Calculated properties

| Compound | Space group | System | Theory | Calculated electronic band gap [eV] |
|---|---|---|---|---|
| orthorhombic AsClGaLi | #24 | at 6 GPa | RPBE | 1.18 |
| Mg3H4O5 | P-3m1 | +2% uniaxial strain along [1-100] | PBEsol+D3 | 4.05 |